Calculated properties

compound & symmetry & case & theory & remark & static dielectric constant & lab value \\
\hline
monoclinic Mg$_{2}$CaCl$_{6}$ & C2/m & - & PBE+D3(BJ) & - & 5.6 & - \\
trigonal Ag$_{2}$GaAlO$_{4}$ & P$\bar{3}$m1 & - & PBEsol & - & 11.0 & - \\
antifluorite dilithium selenide & Fm$\bar{3}$m & - & PBE & - & 8.3 & - \\
tetragonal GaAlP$_{2}$ & P$\bar{4}$m2 & under biaxial strain of -2.4% in the (100) plane, other dimensions fixed & PBEsol & doubtful & 11.3 & - \\
wurtzite boron monoarsenide & - & (0001)-plane biaxial strain: -2.4% & PBEsol & - & 9.8 & - \\
AlN & P63/mmc & started as NiAs type & PBE & doubtful & 19.4 & AlN (wurtzite, P63mc): static permittivity 9.14 (average) \\
wurtzite zinc monoselenide & P6$_{3}$mc & - & PBEsol & doubtful & 10.0 & ZnSe (cubic, F-43m): static permittivity 9.1 (300 K) \\
CaCl2 & Fm-3m & +1% biaxial strain in the (001) plane & PBEsol & - & 10.4 & unstrained CaCl2 (deformed rutile, Pnnm): static permittivity 10.5 \\
Ga5AlN6 & P3m1 & -3.6% biaxial strain in the (10-10) plane & PBE & - & 9.9 & - \\
half-Heusler TiNiSi & - & under uniaxial strain of +1.6% in the [111] direction, other dimensions fixed & PBE & doubtful & 28.6 & - \\
tetragonal KAg$_{2}$PS$_{4}$ & I$\bar{4}$2m & - & PBEsol & - & 10.5 & - \\
MgZnO2 & P3m1 & -2% biaxial strain in the (0001) plane & PBE & - & 7.5 & - \\